First-principles data

Within r2SCAN, rhombohedral Ba4N2HI (R-3m, rhombohedral) (with the lattice vectors of Ba4N2HBr) is found to have a mean distance to the nearest neighbour of 2.892 Å and a mean distance from the I site to its 6 nearest neighbours of 3.579 Å.
Within PBEsol, cubic AlPtAuMg (F-43m, cubic) is found to have an elastic constant C44 of 66.94 GPa, a Drude plasma energy (mean over directions) of 8.066 eV, a resistivity times mean free path, ρλ (mean over directions) of 8.854 10⁻¹⁶ Ω m² and a Poisson's ratio (Hill average) of 0.385.
Within PBEsol, Al5As3Se3 (Pmm2) is found to have a formation energy of -0.6 eV/atom.
Within PBEsol, tetragonal NiPd2Ta (P4/mmm, tetragonal) is found to have a lowest optical phonon at the zone centre (negative if imaginary) of 113.0 cm⁻¹.